Computed values

HSE run on W3IrPt2 (space group No. 123) (remark: doubtful: the average over energy may be far from the value at the Fermi level itself, and can even change the other way) finished: average DOS within approximately ±0.2 eV of the Fermi level = 0.485 states/eV per atom
HSE run on tetragonal SiS2 (space group No. 122) finished: calculated energy band gap = 4.2 eV
HISS+SOC run on In5P2As2Sb (space group No. 8), +1.6% [100] uniaxial strain finished: calculated min. direct gap = 0.702 eV, total energy per atom referenced to zero strain = 2.308 meV per atom, uniaxial stress (tension positive) = 1.659 GPa
PBEsol+D3 run on CsRb2Au3P2 (space group No. 166) finished: reciprocal of the direction-averaged inverse hole effective mass = 0.636 m0
optPBE-vdW run on NaN3 (space group I4/mcm) finished: mean atomic volume = 13 Å³/atom
r2SCAN0 run on CsYIn2I4Br2 (space group No. 1) (remark: doubtful: it includes the strain energy of another functional's geometry) finished: enthalpy of mixing ΔH_mix from the R3 end members CsYIn2Br6 and CsYIn2I6 = -3.014 meV per atom
r²SCAN run on SrCa2F6 (space group No. 162), +1.6% biaxial strain parallel to (0001) (remark: without LO-TO splitting) finished: highest optical phonon frequency at Γ = 388 cm-1
r²SCAN run on ScGaAlN3 (space group No. 107) (remark: doubtful) finished: electron effective mass = 0.31 m0
r²SCAN run on HfZrCu (space group I4mm) finished: mean atomic volume = 19 Å³/atom
r²SCAN run on Y4ZnSi3 (space group No. 123) finished: mean atomic volume = 22 Å³/atom
r2SCAN+SOC run on SrAgCuSi2 (space group No. 119) finished: average DOS within approximately ±0.2 eV of the Fermi level = 0.303 states/eV per atom
r²SCAN run on Sr2CuInO3Te (space group No. 129) finished: mean atomic volume = 18 Å³/atom